First-principles data

Q: What does r2SCAN give for Sn2Pb7Si in Cm?
A: The mean distance from the Pb site to its 4 nearest neighbours is 2.939 Å.

Q: What does HSE06 give for Pb3Zn4Te7 (lead zinc telluride) in Cm, no. 8?
A: The mean distance from the Pb site to its 4 nearest neighbours is 3.161 Å.

Q: What does HSE06 give for Cd3Pb3Se2Te4 in Cm, no. 8?
A: The mean distance from the Pb site to its 4 nearest neighbours is 3.151 Å.

Task: estimate the PBEsol result for PbCaFeN2 (lead calcium iron nitride) in C2/m, no. 12 (remark: doubtful).
Answer: mean distance from the Pb site to its 4 nearest neighbours 2.641 Å

Q: What does r2SCAN give for Ag4PbGeSe2Te4 in Cm, no. 8?
A: The mean distance from the Pb site to its 4 nearest neighbours is 3.009 Å.